{"formula": "C12H16N3O2", "sg": "C2/c", "xc": "r2SCAN+rVV10", "field gradient Vzz (O) [×10²¹ V/m²]": 22.5, "field gradient's asymmetry (O)": 0.78, "quadrupole coupling size (O) [MHz]": 13.9, "highest NQR line (O) [MHz]": 3.82}
{"formula": "BiLa5Sn2", "sg": "I4/mcm", "xc": "r2SCAN meta-GGA", "field gradient Vzz (Sn) [×10²¹ V/m²]": 11.3, "field gradient's asymmetry (Sn)": 0.91, "field gradient Vzz (Bi) [×10²¹ V/m²]": 0.18, "field gradient's asymmetry (Bi)": 0.00, "quadrupole coupling size (Bi) [MHz]": 1.80, "highest NQR line (Bi) [MHz]": 0.299}
{"formula": "Br8K3RbTl4", "sg": "R-3m", "xc": "r2SCAN+rVV10", "field gradient Vzz (Rb) [×10²¹ V/m²]": 0.081, "field gradient's asymmetry (Rb)": 0.00, "quadrupole coupling size (Rb) [MHz]": 0.262, "highest NQR line (Rb) [MHz]": 0.131, "field gradient Vzz (K) [×10²¹ V/m²]": -0.147, "field gradient's asymmetry (K)": 0.87}
{"formula": "Hf3N2Zn", "sg": "P63/mmc", "xc": "r2SCAN meta-GGA", "field gradient Vzz (Zn) [×10²¹ V/m²]": -10.4, "field gradient's asymmetry (Zn)": 0.00, "quadrupole coupling size (Zn) [MHz]": 30.6, "highest NQR line (Zn) [MHz]": 9.19, "field gradient Vzz (N) [×10²¹ V/m²]": -0.24, "field gradient's asymmetry (N)": 0.00}
{"formula": "In4MgPt", "sg": "I4/mcm", "xc": "r2SCAN meta-GGA", "field gradient Vzz (Mg) [×10²¹ V/m²]": -2.59, "field gradient's asymmetry (Mg)": 0.00, "quadrupole coupling size (Mg) [MHz]": 12.5, "highest NQR line (Mg) [MHz]": 3.74, "field gradient Vzz (In) [×10²¹ V/m²]": -5.48, "field gradient's asymmetry (In)": 0.68}
{"formula": "K2Po5", "sg": "C2/m", "xc": "r2SCAN+rVV10", "field gradient Vzz (K) [×10²¹ V/m²]": -0.65, "field gradient's asymmetry (K)": 0.35, "quadrupole coupling size (K) [MHz]": 0.953, "highest NQR line (K) [MHz]": 0.486}
{"formula": "CaInGa4", "sg": "P6/mmm", "xc": "r2SCAN meta-GGA", "field gradient Vzz (Ca) [×10²¹ V/m²]": -0.18, "field gradient's asymmetry (Ca)": 0.16, "quadrupole coupling size (Ca) [MHz]": 0.182, "highest NQR line (Ca) [MHz]": 0.039, "field gradient Vzz (In) [×10²¹ V/m²]": -1.61, "field gradient's asymmetry (In)": 0.08}
{"formula": "O12S3Sb2", "sg": "R-3", "xc": "r2SCAN meta-GGA", "field gradient Vzz (S) [×10²¹ V/m²]": -3.91, "field gradient's asymmetry (S)": 0.88, "quadrupole coupling size (S) [MHz]": 6.56, "highest NQR line (S) [MHz]": 3.68}
{"formula": "AlCu4Pd5", "sg": "P4/mmm", "xc": "r2SCAN meta-GGA", "field gradient Vzz (Al) [×10²¹ V/m²]": 0.11, "field gradient's asymmetry (Al)": 0.00, "quadrupole coupling size (Al) [MHz]": 0.389, "highest NQR line (Al) [MHz]": 0.117}
{"formula": "AsP2Se6Tl", "sg": "P21", "xc": "r2SCAN+rVV10", "field gradient Vzz (Tl) [×10²¹ V/m²]": -4.20, "field gradient's asymmetry (Tl)": 0.33, "field gradient Vzz (As) [×10²¹ V/m²]": -10.9, "field gradient's asymmetry (As)": 0.08, "quadrupole coupling size (As) [MHz]": 82.0, "highest NQR line (As) [MHz]": 41.0}
{"formula": "FeMo2Ni3", "sg": "P63/mmc", "xc": "r2SCAN meta-GGA", "field gradient Vzz (Ni) [×10²¹ V/m²]": 0.79, "field gradient's asymmetry (Ni)": 0.95, "quadrupole coupling size (Ni) [MHz]": 3.11, "highest NQR line (Ni) [MHz]": 1.77}
{"formula": "MoN2Na4O2", "sg": "P-1", "xc": "r2SCAN meta-GGA", "field gradient Vzz (Mo) [×10²¹ V/m²]": 4.84, "field gradient's asymmetry (Mo)": 0.48, "quadrupole coupling size (Mo) [MHz]": 2.57, "highest NQR line (Mo) [MHz]": 0.741}
{"formula": "Co2RhW", "sg": "Cmcm", "xc": "r2SCAN meta-GGA", "field gradient Vzz (W) [×10²¹ V/m²]": -8.22, "field gradient's asymmetry (W)": 0.19, "field gradient Vzz (Co) [×10²¹ V/m²]": 2.34, "field gradient's asymmetry (Co)": 0.99, "quadrupole coupling size (Co) [MHz]": 23.8, "highest NQR line (Co) [MHz]": 4.56}
{"formula": "AmCuO6Ra2", "sg": "I4/mmm", "xc": "r2SCAN+U", "field gradient Vzz (Ra) [×10²¹ V/m²]": -5.29, "field gradient's asymmetry (Ra)": 0.14, "field gradient Vzz (Cu) [×10²¹ V/m²]": -14.0, "field gradient's asymmetry (Cu)": 0.03, "quadrupole coupling size (Cu) [MHz]": 74.5, "highest NQR line (Cu) [MHz]": 37.2}
{"formula": "GaNbO4", "sg": "I-4", "xc": "r2SCAN+rVV10", "field gradient Vzz (Ga) [×10²¹ V/m²]": -0.019, "field gradient's asymmetry (Ga)": 0.00, "quadrupole coupling size (Ga) [MHz]": 0.080, "highest NQR line (Ga) [MHz]": 0.040, "field gradient Vzz (Nb) [×10²¹ V/m²]": -0.52, "field gradient's asymmetry (Nb)": 0.00}
{"formula": "FePtRuTa", "sg": "Pmmm", "xc": "r2SCAN meta-GGA", "field gradient Vzz (Ru) [×10²¹ V/m²]": -4.94, "field gradient's asymmetry (Ru)": 0.95, "quadrupole coupling size (Ru) [MHz]": 55.0, "highest NQR line (Ru) [MHz]": 14.7}
{"formula": "MgNiO6Y2", "sg": "R-3", "xc": "r2SCAN+U", "field gradient Vzz (Y) [×10²¹ V/m²]": 9.84, "field gradient's asymmetry (Y)": 0.00, "field gradient Vzz (Mg) [×10²¹ V/m²]": 0.72, "field gradient's asymmetry (Mg)": 0.00, "quadrupole coupling size (Mg) [MHz]": 3.45, "highest NQR line (Mg) [MHz]": 1.04}
{"formula": "Cs2Pa2Se5", "sg": "Cmce", "xc": "r2SCAN+rVV10", "field gradient Vzz (Cs) [×10²¹ V/m²]": -8.89, "field gradient's asymmetry (Cs)": 0.49, "quadrupole coupling size (Cs) [MHz]": 0.738, "highest NQR line (Cs) [MHz]": 0.154}
{"formula": "La2Zn3Al5", "sg": "P-4m2", "xc": "r2SCAN meta-GGA", "field gradient Vzz (La) [×10²¹ V/m²]": 5.09, "field gradient's asymmetry (La)": 0.22, "quadrupole coupling size (La) [MHz]": 25.4, "highest NQR line (La) [MHz]": 5.41}
{"formula": "Fe4MgO16P4", "sg": "P1", "xc": "r2SCAN+U", "field gradient Vzz (Mg) [×10²¹ V/m²]": 2.32, "field gradient's asymmetry (Mg)": 0.08, "quadrupole coupling size (Mg) [MHz]": 11.2, "highest NQR line (Mg) [MHz]": 3.34}
{"formula": "MgSn2Zn", "sg": "P4/mmm", "xc": "r2SCAN meta-GGA", "field gradient Vzz (Mg) [×10²¹ V/m²]": -0.23, "field gradient's asymmetry (Mg)": 0.00, "quadrupole coupling size (Mg) [MHz]": 1.09, "highest NQR line (Mg) [MHz]": 0.327, "field gradient Vzz (Zn) [×10²¹ V/m²]": -0.05, "field gradient's asymmetry (Zn)": 0.00}
{"formula": "As2La6SSe3", "sg": "C2/m", "xc": "r2SCAN+rVV10", "field gradient Vzz (As) [×10²¹ V/m²]": 0.82, "field gradient's asymmetry (As)": 0.60, "quadrupole coupling size (As) [MHz]": 6.20, "highest NQR line (As) [MHz]": 3.28, "field gradient Vzz (S) [×10²¹ V/m²]": -0.67, "field gradient's asymmetry (S)": 0.32}
{"formula": "AgSe3SnY", "sg": "Cmcm", "xc": "r2SCAN meta-GGA", "field gradient Vzz (Ag) [×10²¹ V/m²]": 5.17, "field gradient's asymmetry (Ag)": 0.77, "field gradient Vzz (Y) [×10²¹ V/m²]": 4.10, "field gradient's asymmetry (Y)": 0.07, "field gradient Vzz (Sn) [×10²¹ V/m²]": 6.67, "field gradient's asymmetry (Sn)": 0.36}
{"formula": "O11P3RuSi", "sg": "R-3c", "xc": "r2SCAN meta-GGA", "field gradient Vzz (P) [×10²¹ V/m²]": 5.29, "field gradient's asymmetry (P)": 0.99}